When the initial uptake of bis(ethylcyclopentadienyl)ruthenium after the inhibitor butanoic acid (100 Pa; a full layer wherever it stays) on bare Ru(0001) versus amorphous Si3N4 with 4.3 NH2 and 4.3 NH per nm² (precursor at 10 Pa) is calculated with transition-state theory on optB88-vdW//r²SCAN+rVV10 (no better than guessing on published processes) (remark: r2SCAN+rVV10 missed its lab check on sticking probabilities; first steps on ideal surfaces, not a film's selectivity; one patch of a glass that a learned potential made; the slab has a lower form; this approach missed its lab check on selectivity; uptake on Ru(0001) is rough; uptake on Si3N4 may be too low), the log10 of the uptake rate ratio of Ru(0001) to Si<sub>3</sub>N<sub>4</sub> at 150 °C is 18.0.